Simulation summary

We ran r2SCAN meta-GGA on AgF$_{2}$ (P4$_{1}$2$_{1}$2) and found that its formation energy is -1.32 eV/atom. In the lab, AgF2 (Pbca) shows a formation enthalpy of -354 kJ/mol (298.15 K). We ran r2SCAN meta-GGA on the (01-11) surface of CaMnZnP2 (P3m1) and found that its surface energy is 0.64 J/m2. We ran r2SCAN meta-GGA on K$_{8}$Ag$_{2}$WS$_{8}$ (C2) and found that its net magnetic moment is 0.00 μB/atom. When Mn$_{3}$Si (I4/mmm) is calculated with r2SCAN meta-GGA, the net magnetic moment is 0.27 μB/atom. We ran r2SCAN+rVV10 on Cr2SnTe5 (R-3m) and found that its volume is 27.7 Å³/atom. When Ag$_{2}$Ta$_{2}$Se$_{5}$ (P2$_{1}$/m) is calculated with r2SCAN+rVV10, the volume is 22.7 Å³/atom. When MgTiCo2B8 (Amm2) is calculated with r2SCAN meta-GGA, the formation energy is -0.37 eV/atom. When Cs$_{2}$Ag$_{2}$HgAs$_{2}$ (C2/m) is calculated with r2SCAN meta-GGA, the volume is 40.2 Å³/atom. When Ni$_{3}$BeSi$_{4}$ (R$\bar{3}$m) is calculated with r2SCAN meta-GGA, the calculated band gap is 0.00 eV. We ran r2SCAN+rVV10 on PtWCl$_{6}$ (R$\bar{3}$) and found that its formation energy is -0.87 eV/atom. When Ti$_{2}$SeS$_{2}$ (I4/mmm) is calculated with r2SCAN+rVV10, the net magnetic moment is 0.00 μB/atom. We ran r2SCAN meta-GGA on Mg$_{4}$TaN$_{4}$ (P$\bar{1}$) and found that its formation energy is -1.08 eV/atom.